First-principles data

Compound, Theory, Remark, Result
single Mo adatom on Mo(110) with a 3:1 Mo:Pt mixed surface layer, transition-state theory on RPBE with r²SCAN+rVV10's prefactor, not checked against measurements; the added element's arrangement is assumed, per-path rate constant for hopping in the lowest-barrier direction at 25 °C 0.00013 s⁻¹; per-path rate constant for hopping in the lowest-barrier direction at 100 °C 0.25 s⁻¹; per-path rate constant for hopping in the lowest-barrier direction at 250 °C 1300 s⁻¹; per-path rate constant for hopping in the lowest-barrier direction at 400 °C 150000 s⁻¹
single Co adatom on Co(0001) with a 3:1 Co:Au mixed surface layer, transition-state theory on r²SCAN+rVV10 with RPBE's prefactor, not checked against measurements; the added element's arrangement is assumed, per-path rate constant for hopping in the lowest-barrier direction at 25 °C 2400 s⁻¹; per-path rate constant for hopping in the lowest-barrier direction at 100 °C 180000 s⁻¹; per-path rate constant for hopping in the lowest-barrier direction at 250 °C 2.3e+07 s⁻¹; per-path rate constant for hopping in the lowest-barrier direction at 400 °C 3.5e+08 s⁻¹
"lone Co adatom on the Si-alloyed Cu(111) surface, with Si in 25% of top-layer sites", transition-state theory on r²SCAN+rVV10, not checked against measurements; the added element's arrangement is assumed, per-path rate constant for hopping in the lowest-barrier direction at 25 °C 3.8e+07 s⁻¹; per-path rate constant for hopping in the lowest-barrier direction at 100 °C 3.6e+08 s⁻¹; per-path rate constant for hopping in the lowest-barrier direction at 250 °C 4.8e+09 s⁻¹; per-path rate constant for hopping in the lowest-barrier direction at 400 °C 2e+10 s⁻¹
a single Ta adatom on Ni(111), transition-state theory on RPBE, "the same calculation in r2SCAN+rVV10 missed its lab check on barriers; only a scale, as the barrier is under 3 kT", per-path rate constant for hopping in the lowest-barrier direction at 250 °C 2.3e+11 s⁻¹; per-path rate constant for hopping in the lowest-barrier direction at 400 °C 3.9e+11 s⁻¹
"isolated Cr_ad on θ-TaN(0001) (clean, Ta termination)", transition-state theory on RPBE with rev-vdW-DF2's prefactor, the same calculation in r2SCAN+rVV10 missed its lab check on barriers, per-path rate constant for hopping in the lowest-barrier direction at 25 °C 3.8e+10 s⁻¹; per-path rate constant for hopping in the lowest-barrier direction at 100 °C 8.5e+10 s⁻¹
isolated H adatom on clean β-Mo2N(001), transition-state theory on RPBE with rev-vdW-DF2's prefactor, the same calculation in r2SCAN+rVV10 missed its lab check on barriers, per-path rate constant for hopping in the lowest-barrier direction at 25 °C 1.2e+08 s⁻¹; per-path rate constant for hopping in the lowest-barrier direction at 100 °C 1.3e+09 s⁻¹; per-path rate constant for hopping in the lowest-barrier direction at 250 °C 2.1e+10 s⁻¹; per-path rate constant for hopping in the lowest-barrier direction at 400 °C 9.5e+10 s⁻¹
a single Cu adatom on W(110) with Si in a quarter of its top layer, transition-state theory on RPBE with r²SCAN+rVV10's prefactor, not checked against measurements; the added element's arrangement is assumed, per-path rate constant for hopping in the lowest-barrier direction at 25 °C 310000 s⁻¹; per-path rate constant for hopping in the lowest-barrier direction at 100 °C 7.4e+06 s⁻¹; per-path rate constant for hopping in the lowest-barrier direction at 250 °C 2.7e+08 s⁻¹; per-path rate constant for hopping in the lowest-barrier direction at 400 °C 2e+09 s⁻¹
"lone Mo adatom on the Co-alloyed Ru(0001) surface, with Co in 25% of top-layer sites", transition-state theory on RPBE with PBEsol's prefactor, not checked against measurements; the added element's arrangement is assumed, per-path rate constant for hopping in the lowest-barrier direction at 25 °C 77 s⁻¹; per-path rate constant for hopping in the lowest-barrier direction at 100 °C 10000 s⁻¹; per-path rate constant for hopping in the lowest-barrier direction at 250 °C 2.7e+06 s⁻¹; per-path rate constant for hopping in the lowest-barrier direction at 400 °C 6e+07 s⁻¹
"lone Mo adatom on the Au-alloyed Ta(110) surface, with Au in 25% of top-layer sites", transition-state theory on r²SCAN+rVV10, not checked against measurements; the added element's arrangement is assumed, per-path rate constant for hopping in the lowest-barrier direction at 25 °C 8.4e-10 s⁻¹; per-path rate constant for hopping in the lowest-barrier direction at 100 °C 2.1e-05 s⁻¹; per-path rate constant for hopping in the lowest-barrier direction at 250 °C 2.1 s⁻¹; per-path rate constant for hopping in the lowest-barrier direction at 400 °C 1300 s⁻¹
single iridium adatom on two pseudomorphic layers of Cu on Ir(111), transition-state theory on RPBE, "not checked against measurements; the adatom is metastable, as it's lower once it enters or rearranges the surface; it's partly embedded in the top layer; the added element's arrangement is assumed; the prefactor is assumed, and may be tenfold off", per-path rate constant for hopping in the lowest-barrier direction at 25 °C 2.6e+10 s⁻¹; per-path rate constant for hopping in the lowest-barrier direction at 100 °C 9.7e+10 s⁻¹; per-path rate constant for hopping in the lowest-barrier direction at 250 °C 4.8e+11 s⁻¹
Ir monomer on the bare TiN(111) surface with Ti termination, transition-state theory on rev-vdW-DF2, the same calculation in r2SCAN+rVV10 missed its lab check on barriers; the program warned about an electronic state, per-path rate constant for hopping in the lowest-barrier direction at 25 °C 9e+06 s⁻¹; per-path rate constant for hopping in the lowest-barrier direction at 100 °C 1e+08 s⁻¹; per-path rate constant for hopping in the lowest-barrier direction at 250 °C 1.6e+09 s⁻¹; per-path rate constant for hopping in the lowest-barrier direction at 400 °C 7.6e+09 s⁻¹
single Rh atom adsorbed on Rh(111), transition-state theory on PBEsol, "the same calculation in r2SCAN+rVV10 missed its lab check on barriers; functionals disagree on its spin; only a scale, as the barrier is under 3 kT", per-path rate constant for hopping in the lowest-barrier direction at 400 °C 1.8e+11 s⁻¹
single Mo adatom on a WS2 monolayer, transition-state theory on HSE06//r²SCAN+rVV10 with r²SCAN+rVV10's prefactor, "the same calculation in r2SCAN+rVV10 missed its lab check on barriers; functionals disagree on its spin; only a scale, as the barrier is under 3 kT", per-path rate constant for hopping in the lowest-barrier direction at 25 °C 7.7e+11 s⁻¹; per-path rate constant for hopping in the lowest-barrier direction at 100 °C 9.3e+11 s⁻¹; per-path rate constant for hopping in the lowest-barrier direction at 250 °C 1.2e+12 s⁻¹; per-path rate constant for hopping in the lowest-barrier direction at 400 °C 1.3e+12 s⁻¹
a single Au adatom on bare α-Al2O3(0001), transition-state theory on r²SCAN+rVV10, this method missed its lab check on barriers, per-path rate constant for hopping in the lowest-barrier direction at 25 °C 1.1e+08 s⁻¹; per-path rate constant for hopping in the lowest-barrier direction at 100 °C 7.7e+08 s⁻¹; per-path rate constant for hopping in the lowest-barrier direction at 250 °C 6.8e+09 s⁻¹; per-path rate constant for hopping in the lowest-barrier direction at 400 °C 2.3e+10 s⁻¹
single Al adatom on a MoS2 monolayer, transition-state theory on HSE06//r²SCAN+rVV10 with r²SCAN+rVV10's prefactor, "the same calculation in r2SCAN+rVV10 missed its lab check on barriers; the program warned about an electronic state; only a scale, as the barrier is under 3 kT", per-path rate constant for hopping in the lowest-barrier direction at 400 °C 4.2e+11 s⁻¹